Q: What does HSE06 hybrid DFT give for the beryllium-calcium pair (Be_Ga–Ca_Ga) in wurtzite GaN (charge -1, spin 1/2, about C1 symmetry, nucleus: N with 1 Be at 1.80 Å, 2 Ga at 1.96 to 1.98 Å and 1 Ca at 2.25 Å, with the most spin)?
A: The nitrogen-14 hyperfine interaction tensor eigenvalue closest to zero is -5.78 MHz, the ¹⁴N principal hyperfine coupling constant (middle by magnitude) is -6.25 MHz, the largest-magnitude principal value of the ¹⁴N hyperfine tensor is 104 MHz and the core contribution to A_iso(¹⁴N) is -37.4 MHz.

Q: What does HSE06 hybrid DFT give for the scandium-yttrium pair (Sc_Al–Y_Al) in wurtzite AlN (space group P6_3mc, #186) (charge -1, spin 1/2, about C1 symmetry, nucleus: N with 4 Al at 1.87 to 1.93 Å, 3.62 Å from the atom with the most spin)?
A: The nitrogen-14 hyperfine interaction tensor eigenvalue closest to zero is 14.1 MHz, the ¹⁴N principal hyperfine coupling constant (middle by magnitude) is 14.2 MHz, the largest-magnitude principal value of the ¹⁴N hyperfine tensor is 16.7 MHz and the core contribution to A_iso(¹⁴N) is -0.46 MHz.